HSE06 run on monoclinic HfO2, Al–S defect pair (Al(Hf)–S(O)), charge 0, spin 1/2, on the O site with 3 Hf at a mean 2.08 Å, about C1 symmetry, nucleus: Hf with 7 O at 2.08 to 2.24 Å and 1 S at 3.02 Å, 3.02 Å from the atom with the most spin (remark: this charge is never the stable one) finished: atomic spin population (Voronoi partitioning) = -0.008 electrons, local p-channel spin population (PAW-sphere projection) = -0.001 electrons, d-orbital spin population in the atom's PAW sphere = -0.008 electrons
r2SCAN on HSE06 geometries run on HfZrO4 (Pc), Pt at the Hf position (Pt(Hf)), polar orthorhombic phase, Hf and Zr in alternate (001) planes, charge +1, spin 1/2, about C1 symmetry, nucleus: Pt with 6 O at 1.92 to 2.06 Å, part of the defect, 1.92 Å from the atom with the most spin finished: atomic spin population (Voronoi partitioning) = 0.323 electrons
PBEsol on HSE06 geometries run on 3C-SiC (F-43m), interstitial Si, 3C polytype, charge +3, spin 1/2, about C3v symmetry, nucleus: Si with 4 C at 1.82 to 1.83 Å and 6 Si at 2.38 to 2.40 Å, part of the defect and with the most spin (remark: the cell is far too small for this state) finished: atomic spin population (Voronoi partitioning) = 0.025 electrons
r2SCAN on HSE06 geometries run on m-ZrO2, Ga at the Zr position (Ga(Zr)), charge 0, spin 1/2, about C1 symmetry, nucleus: O with 3 Zr at 2.05 to 2.20 Å, 2.73 Å from the atom with the most spin (remark: a lower, rearranged state exists) finished: atomic spin population (Voronoi partitioning) = 0.064 electrons
r2SCAN on HSE06 geometries run on Si, N–S defect pair (N(Si)–S(Si)), charge 0, spin 1/2, about C3v symmetry, nucleus: Si with 4 Si at 2.35 to 2.36 Å, 3.84 Å from the atom with the most spin, mean of 3 alike (remark: the cell is far too small for this state; sensitive to the k-mesh) finished: atomic spin population (Voronoi partitioning) = 0.007 electrons